{"formula": "F-43m SiGe containing 3.7×10²⁰ cm⁻³ of Al_Si defects (1.56% of Si sites)", "case": "long-range-ordered alloy, regularly spaced neutral dopants, constrained to the pristine r2SCAN cell, no SO coupling", "xc": "TASK on r2SCAN geometries", "remark": "the same calculation in HSE06 missed its lab check", "m_opt (pristine host, rigid-band model, equal hole density) [m_0]": 0.273, "unscreened intraband plasma energy ħω_p of the dopant-free host with the Fermi level rigidly shifted to the same hole density [eV]": 1.36}
{"formula": "SiGe (F-43m) with B on 3.7% of the Si sites (8.7×10²⁰ cm⁻³)", "case": "ordered alloy, periodic array of neutral dopants, at the undoped r2SCAN lattice, no spin-orbit coupling", "xc": "LAK on r2SCAN geometries", "remark": "the same calculation in HSE06 missed its lab check", "m_opt (pristine host, rigid-band model, equal hole density) [m_0]": 0.342, "unscreened intraband plasma energy ħω_p of the dopant-free host with the Fermi level rigidly shifted to the same hole density [eV]": 1.87}
{"formula": "Sb-doped SiGe (F-43m, 6.25% of Si sites substituted, 1.5×10²¹ cm⁻³)", "case": "long-range-ordered alloy, regularly spaced neutral dopants, constrained to the pristine r2SCAN cell, no SO coupling", "xc": "r2SCAN", "remark": "the same calculation in HSE06 missed its lab check", "Drude effective mass of the dopant-free host with as many conduction electrons, modelled with rigid bands [m_0]": 0.393, "unscreened intraband plasma energy ħω_p of the dopant-free host with the Fermi level rigidly shifted to the same electron density [eV]": 2.27}
{"formula": "As-doped 2H-MoSe2 (P63/mmc) with 2.08% of Se sites substituted (6.7×10²⁰ cm⁻³)", "case": "bulk layered material, ordered neutral dopants, lattice constants fixed at pristine r2SCAN+rVV10 values, SOC neglected", "xc": "TASK on r2SCAN+rVV10 geometries", "remark": "the same calculation in HSE06 missed its lab check", "m_opt (pristine host, rigid-band model, equal hole density) [m_0]": 0.949, "unscreened intraband plasma energy ħω_p of the dopant-free host with the Fermi level rigidly shifted to the same hole density [eV]": 0.989}
{"formula": "bulk Si (Fd-3m) containing B_Si defects at a site fraction of 0.463% (2.3×10²⁰ cm⁻³)", "case": "periodic dopants in the neutral charge state, lattice vectors of the r2SCAN-relaxed undoped host, spin-orbit effects omitted", "xc": "TASK on r2SCAN geometries", "remark": "the same calculation in HSE06 missed its lab check", "m_opt (pristine host, rigid-band model, equal hole density) [m_0]": 0.305, "unscreened intraband plasma energy ħω_p of the dopant-free host with the Fermi level rigidly shifted to the same hole density [eV]": 1.02}
{"formula": "N-substituted 4H-SiC (P63mc, dopant concentration 7.6×10²⁰ cm⁻³, 1.56% of C positions)", "case": "neutral dopants periodically arranged on quasi-cubic sites (4 Si neighbors, symmetry 3m), undoped lattice constants from r2SCAN, SOC omitted", "xc": "LAK on r2SCAN geometries", "remark": "the same calculation in HSE06 missed its lab check; another form is close in energy, and other methods may prefer it", "Drude effective mass of the dopant-free host with as many conduction electrons, modelled with rigid bands [m_0]": 0.433, "unscreened intraband plasma energy ħω_p of the dopant-free host with the Fermi level rigidly shifted to the same electron density [eV]": 1.55}
{"formula": "boron-doped Si3Ge (P-4m2) containing 1.9×10²⁰ cm⁻³ of substitutional B_Ge (1.56% of that sublattice)", "case": "long-range-ordered alloy, regularly spaced neutral dopants, constrained to the pristine r2SCAN cell, no SO coupling", "xc": "LAK on r2SCAN geometries", "remark": "the same calculation in HSE06 missed its lab check", "m_opt (pristine host, rigid-band model, equal hole density) [m_0]": 0.328, "unscreened intraband plasma energy ħω_p of the dopant-free host with the Fermi level rigidly shifted to the same hole density [eV]": 0.890}
{"formula": "Tl-doped Si (Fd-3m, 3.12 at.% substitutional Tl, 1.5×10²¹ cm⁻³)", "case": "periodic dopants in the neutral charge state, lattice vectors of the r2SCAN-relaxed undoped host, spin-orbit effects omitted", "xc": "HSE06 on r2SCAN geometries", "remark": "this method missed its lab check", "m_opt (pristine host, rigid-band model, equal hole density) [m_0]": 0.394, "unscreened intraband plasma energy ħω_p of the dopant-free host with the Fermi level rigidly shifted to the same hole density [eV]": 2.33}
{"formula": "Ta-doped 2H-MoS2 (P63/mmc, 12.5% of Mo sites substituted, 2.3×10²¹ cm⁻³)", "case": "bulk layered material, ordered neutral dopants, lattice constants fixed at pristine r2SCAN+rVV10 values, SOC neglected", "xc": "HSE06 on r2SCAN+rVV10 geometries", "remark": "this method missed its lab check", "m_opt (pristine host, rigid-band model, equal hole density) [m_0]": 0.880, "unscreened intraband plasma energy ħω_p of the dopant-free host with the Fermi level rigidly shifted to the same hole density [eV]": 1.90}
{"formula": "Nb-doped 2H-MoTe2 (P63/mmc) with 3.12% of Mo sites substituted (4.1×10²⁰ cm⁻³)", "case": "bulk layered material, ordered neutral dopants, lattice constants fixed at pristine r2SCAN+rVV10 values, SOC neglected", "xc": "r2SCAN on r2SCAN+rVV10 geometries", "remark": "the same calculation in HSE06 missed its lab check", "m_opt (pristine host, rigid-band model, equal hole density) [m_0]": 1.33, "unscreened intraband plasma energy ħω_p of the dopant-free host with the Fermi level rigidly shifted to the same hole density [eV]": 0.649}
{"formula": "Nb-doped 2H-WSe2 (P63/mmc) with 4.17% of W sites substituted (6.7×10²⁰ cm⁻³)", "case": "bulk layered material, ordered neutral dopants, lattice constants fixed at pristine r2SCAN+rVV10 values, SOC neglected", "xc": "LAK on r2SCAN+rVV10 geometries", "remark": "the same calculation in HSE06 missed its lab check", "m_opt (pristine host, rigid-band model, equal hole density) [m_0]": 0.829, "unscreened intraband plasma energy ħω_p of the dopant-free host with the Fermi level rigidly shifted to the same hole density [eV]": 1.06}
{"formula": "F-43m SiGe containing 2.2×10²⁰ cm⁻³ of In_Ge defects (0.926% of Ge sites)", "case": "long-range-ordered alloy, regularly spaced neutral dopants, constrained to the pristine r2SCAN cell, no SO coupling", "xc": "r2SCAN", "remark": "the same calculation in HSE06 missed its lab check", "m_opt (pristine host, rigid-band model, equal hole density) [m_0]": 0.288, "unscreened intraband plasma energy ħω_p of the dopant-free host with the Fermi level rigidly shifted to the same hole density [eV]": 1.02}
{"formula": "Ta-doped 2H-MoSe2 (P63/mmc, 12.5% of Mo sites substituted, 2.0×10²¹ cm⁻³)", "case": "bulk layered material, ordered neutral dopants, lattice constants fixed at pristine r2SCAN+rVV10 values, SOC neglected", "xc": "LAK on r2SCAN+rVV10 geometries", "remark": "the same calculation in HSE06 missed its lab check", "m_opt (pristine host, rigid-band model, equal hole density) [m_0]": 1.05, "unscreened intraband plasma energy ħω_p of the dopant-free host with the Fermi level rigidly shifted to the same hole density [eV]": 1.63}
{"formula": "P-doped 2H-MoS2 (P63/mmc, 6.25% of S sites substituted, 2.3×10²¹ cm⁻³)", "case": "bulk layered material, ordered neutral dopants, lattice constants fixed at pristine r2SCAN+rVV10 values, SOC neglected", "xc": "LAK on r2SCAN+rVV10 geometries", "remark": "the same calculation in HSE06 missed its lab check", "m_opt (pristine host, rigid-band model, equal hole density) [m_0]": 0.968, "unscreened intraband plasma energy ħω_p of the dopant-free host with the Fermi level rigidly shifted to the same hole density [eV]": 1.81}
{"formula": "F-43m SiGe containing 3.7×10²⁰ cm⁻³ of P_Si defects (1.56% of Si sites)", "case": "long-range-ordered alloy, regularly spaced neutral dopants, constrained to the pristine r2SCAN cell, no SO coupling", "xc": "r2SCAN", "remark": "the same calculation in HSE06 missed its lab check", "Drude effective mass of the dopant-free host with as many conduction electrons, modelled with rigid bands [m_0]": 0.333, "unscreened intraband plasma energy ħω_p of the dopant-free host with the Fermi level rigidly shifted to the same electron density [eV]": 1.23}
{"formula": "SiGe (F-43m) with Al on 3.7% of the Si sites (8.7×10²⁰ cm⁻³)", "case": "ordered alloy, periodic array of neutral dopants, at the undoped r2SCAN lattice, no spin-orbit coupling", "xc": "r2SCAN", "remark": "the same calculation in HSE06 missed its lab check", "m_opt (pristine host, rigid-band model, equal hole density) [m_0]": 0.325, "unscreened intraband plasma energy ħω_p of the dopant-free host with the Fermi level rigidly shifted to the same hole density [eV]": 1.92}
{"formula": "N-doped 2H-WS2 (P63/mmc) with 2.08% of S sites substituted (7.7×10²⁰ cm⁻³)", "case": "bulk layered material, ordered neutral dopants, lattice constants fixed at pristine r2SCAN+rVV10 values, SOC neglected", "xc": "TASK on r2SCAN+rVV10 geometries", "remark": "the same calculation in HSE06 missed its lab check", "m_opt (pristine host, rigid-band model, equal hole density) [m_0]": 0.760, "unscreened intraband plasma energy ħω_p of the dopant-free host with the Fermi level rigidly shifted to the same hole density [eV]": 1.18}
{"formula": "F-43m SiGe containing 8.7×10²⁰ cm⁻³ of In_Ge defects (3.7% of Ge sites)", "case": "long-range-ordered alloy, regularly spaced neutral dopants, constrained to the pristine r2SCAN cell, no SO coupling", "xc": "LAK on r2SCAN geometries", "remark": "the same calculation in HSE06 missed its lab check", "m_opt (pristine host, rigid-band model, equal hole density) [m_0]": 0.342, "unscreened intraband plasma energy ħω_p of the dopant-free host with the Fermi level rigidly shifted to the same hole density [eV]": 1.87}
{"formula": "bismuth-doped Si3Ge (P-4m2) containing 7.5×10²⁰ cm⁻³ of substitutional Bi_Si (2.08% of that sublattice)", "case": "ordered alloy, periodic array of neutral dopants, site beside 2 Si and 2 Ge, at the undoped r2SCAN lattice, site symmetry mm2, no spin-orbit coupling", "xc": "r2SCAN", "remark": "the same calculation in HSE06 missed its lab check; another form is close in energy, and other methods may prefer it", "Drude effective mass of the dopant-free host with as many conduction electrons, modelled with rigid bands [m_0]": 0.444, "unscreened intraband plasma energy ħω_p of the dopant-free host with the Fermi level rigidly shifted to the same electron density [eV]": 1.53}
{"formula": "cubic SiC (3C, F-43m) doped with 4.5×10²⁰ cm⁻³ P (0.926% of the Si sites)", "case": "periodic dopants in the neutral charge state, lattice vectors of the r2SCAN-relaxed undoped host, spin-orbit effects omitted", "xc": "r2SCAN", "remark": "the same calculation in HSE06 missed its lab check", "Drude effective mass of the dopant-free host with as many conduction electrons, modelled with rigid bands [m_0]": 0.327, "unscreened intraband plasma energy ħω_p of the dopant-free host with the Fermi level rigidly shifted to the same electron density [eV]": 1.38}
{"formula": "phosphorus-doped 4H-SiC (P6_3mc) containing 1.3×10²¹ cm⁻³ of substitutional P_C (2.78% of that sublattice)", "case": "charge-neutral periodic doping, hexagonal site bonded to 4 silicon atoms, cell fixed to the undoped r2SCAN lattice, dopant site symmetry 3m, no spin-orbit interaction", "xc": "HSE06 on r2SCAN geometries", "remark": "this method missed its lab check; another form is close in energy, and other methods may prefer it", "Drude effective mass of the dopant-free host with as many conduction electrons, modelled with rigid bands [m_0]": 0.433, "unscreened intraband plasma energy ħω_p of the dopant-free host with the Fermi level rigidly shifted to the same electron density [eV]": 2.07}
{"formula": "As-doped 2H-WSe2 (P63/mmc, 6.25% of Se sites substituted, 2.0×10²¹ cm⁻³)", "case": "bulk layered material, ordered neutral dopants, lattice constants fixed at pristine r2SCAN+rVV10 values, SOC neglected", "xc": "r2SCAN on r2SCAN+rVV10 geometries", "remark": "the same calculation in HSE06 missed its lab check; the sampled k-points may miss some valleys", "optical mass of the pristine host at the same hole density with compensating jellium [m_0]": 0.911, "unscreened ħω_p (undoped host, same hole concentration in jellium) [eV]": 1.75}
{"formula": "SiGe (F-43m) with B on 0.926% of the Si sites (2.2×10²⁰ cm⁻³)", "case": "ordered alloy, periodic array of neutral dopants, at the undoped r2SCAN lattice, no spin-orbit coupling", "xc": "LAK on r2SCAN geometries", "remark": "the same calculation in HSE06 missed its lab check", "m_opt (pristine host, rigid-band model, equal hole density) [m_0]": 0.304, "unscreened intraband plasma energy ħω_p of the dopant-free host with the Fermi level rigidly shifted to the same hole density [eV]": 0.991}
{"formula": "P-substituted 4H-SiC (P63mc, dopant concentration 7.6×10²⁰ cm⁻³, 1.56% of Si positions)", "case": "neutral dopants periodically arranged on quasi-cubic sites (4 C neighbors, symmetry 3m), undoped lattice constants from r2SCAN, SOC omitted", "xc": "TASK on r2SCAN geometries", "remark": "the same calculation in HSE06 missed its lab check; another form is close in energy, and other methods may prefer it", "Drude effective mass of the dopant-free host with as many conduction electrons, modelled with rigid bands [m_0]": 0.407, "unscreened intraband plasma energy ħω_p of the dopant-free host with the Fermi level rigidly shifted to the same electron density [eV]": 1.60}
{"formula": "cubic SiC (3C, F-43m) doped with 7.6×10²⁰ cm⁻³ As (1.56% of the Si sites)", "case": "periodic dopants in the neutral charge state, lattice vectors of the r2SCAN-relaxed undoped host, spin-orbit effects omitted", "xc": "TASK on r2SCAN geometries", "remark": "the same calculation in HSE06 missed its lab check", "Drude effective mass of the dopant-free host with as many conduction electrons, modelled with rigid bands [m_0]": 0.322, "unscreened intraband plasma energy ħω_p of the dopant-free host with the Fermi level rigidly shifted to the same electron density [eV]": 1.80}
{"formula": "Si3Ge:Ga (P-4m2, 4.17% of Si sites, [Ga] = 1.5×10²¹ cm⁻³)", "case": "ordered alloy, periodic array of neutral dopants, site beside 2 Si and 2 Ge, at the undoped r2SCAN lattice, site symmetry mm2, no spin-orbit coupling", "xc": "r2SCAN", "remark": "the same calculation in HSE06 missed its lab check; another form is close in energy, and other methods may prefer it", "m_opt (pristine host, rigid-band model, equal hole density) [m_0]": 0.373, "unscreened intraband plasma energy ħω_p of the dopant-free host with the Fermi level rigidly shifted to the same hole density [eV]": 2.36}
{"formula": "Ta-doped 2H-MoSe2 (P63/mmc) with 2% of Mo sites substituted (3.2×10²⁰ cm⁻³)", "case": "bulk layered material, ordered neutral dopants, lattice constants fixed at pristine r2SCAN+rVV10 values, SOC neglected", "xc": "LAK on r2SCAN+rVV10 geometries", "remark": "the same calculation in HSE06 missed its lab check", "m_opt (pristine host, rigid-band model, equal hole density) [m_0]": 0.944, "unscreened intraband plasma energy ħω_p of the dopant-free host with the Fermi level rigidly shifted to the same hole density [eV]": 0.687}
{"formula": "Sb-doped SiGe (F-43m, 6.25% of Ge sites substituted, 1.5×10²¹ cm⁻³)", "case": "long-range-ordered alloy, regularly spaced neutral dopants, constrained to the pristine r2SCAN cell, no SO coupling", "xc": "TASK on r2SCAN geometries", "remark": "the same calculation in HSE06 missed its lab check; the sampled k-points may miss some valleys", "electron optical effective mass (undoped host, same electron concentration, jellium background) [m_0]": 0.380, "bare plasma frequency ωp of the dopant-free host with equally many electrons in jellium [eV]": 2.31}
{"formula": "3C-SiC (F-43m) with As on 3.7% of the Si sites (1.8×10²¹ cm⁻³)", "case": "periodic array of neutral dopants, at the undoped r2SCAN lattice, no spin-orbit coupling", "xc": "TASK on r2SCAN geometries", "remark": "the same calculation in HSE06 missed its lab check", "Drude effective mass of the dopant-free host with as many conduction electrons, modelled with rigid bands [m_0]": 0.356, "unscreened intraband plasma energy ħω_p of the dopant-free host with the Fermi level rigidly shifted to the same electron density [eV]": 2.63}
{"formula": "cubic SiC (3C, F-43m) doped with 7.6×10²⁰ cm⁻³ Ga (1.56% of the Si sites)", "case": "periodic dopants in the neutral charge state, lattice vectors of the r2SCAN-relaxed undoped host, spin-orbit effects omitted", "xc": "TASK on r2SCAN geometries", "remark": "the same calculation in HSE06 missed its lab check", "m_opt (pristine host, rigid-band model, equal hole density) [m_0]": 0.654, "unscreened intraband plasma energy ħω_p of the dopant-free host with the Fermi level rigidly shifted to the same hole density [eV]": 1.26}
{"formula": "Sb-doped Si (Fd-3m, 3.12 at.% substitutional Sb, 1.5×10²¹ cm⁻³)", "case": "periodic dopants in the neutral charge state, lattice vectors of the r2SCAN-relaxed undoped host, spin-orbit effects omitted", "xc": "HSE06 on r2SCAN geometries", "remark": "this method missed its lab check", "Drude effective mass of the dopant-free host with as many conduction electrons, modelled with rigid bands [m_0]": 0.359, "unscreened intraband plasma energy ħω_p of the dopant-free host with the Fermi level rigidly shifted to the same electron density [eV]": 2.44}
{"formula": "Al-doped SiGe (F-43m, 6.25% of Ge sites substituted, 1.5×10²¹ cm⁻³)", "case": "long-range-ordered alloy, regularly spaced neutral dopants, constrained to the pristine r2SCAN cell, no SO coupling", "xc": "r2SCAN", "remark": "the same calculation in HSE06 missed its lab check", "m_opt (pristine host, rigid-band model, equal hole density) [m_0]": 0.347, "unscreened intraband plasma energy ħω_p of the dopant-free host with the Fermi level rigidly shifted to the same hole density [eV]": 2.41}